Simulation summary

## Sr3Sn5 (space group Cmcm), In substituting for Sn (11-fold site), 1 in 20
optB88-vdW results
density of states N(E) averaged over approximately E_F ± 0.4 eV: 0.422 states/eV per atom

## AuSn3Sb2 (space group I4/mmm), Mg substituting for Sn (next to 4 Au and 2 Sb), 1 in 15
DFT-PBEsol results
density of states N(E) averaged over approximately E_F ± 0.4 eV: 0.465 states/eV per atom

## Ga3InSe4 (space group P63mc, hexagonal), substitutional tellurium impurity at the selenium site (site 4 of 4), 1/24 substitution
N12 results
calculated largest spacing between adjacent energy levels near the Fermi level: 0.679 eV
calculated HOMO-LUMO energy gap ΔE_HL: 0.679 eV

## GaBaP2O8 (space group C2/m, monoclinic), neutral vacancy on the oxygen sublattice (site 2 of 3), 36-atom cell, chemical potentials of the pure elements
hybrid DFT (HSE06) results
remark: doubtful: it includes the strain energy of another functional's geometry
E_f: -2.75 eV

## Cd4MgS2Se3 (space group Cm, monoclinic), substitutional lithium impurity at the cadmium site (site 2 of 4), 1/12 substitution
hybrid DFT (HSE06) results
remark: doubtful: it includes the strain energy of another functional's geometry
substitutional energy: 0.66 eV

## Bi2MgSr2(110) surface (space group Cmc21, orthorhombic), t_film = 18.8 Å
hybrid DFT (HSE06) results
mean NN distance: 3.072 Å
distance between the top and bottom atomic planes of the slab: 18.14 Å
shortest interatomic distance: 2.837 Å

## orthorhombic perovskite VCaO3, substitutional bismuth impurity at the calcium site, 1/8 substitution
GAM results
remark: doubtful: it includes the strain energy of another functional's geometry
substitutional energy: 3.60 eV

## Mg3Si2 (space group P4/mbm, tetragonal), substitutional arsenic impurity at the silicon site, 1/16 substitution
WC results
remark: doubtful: it includes the strain energy of another functional's geometry
substitutional energy: -0.57 eV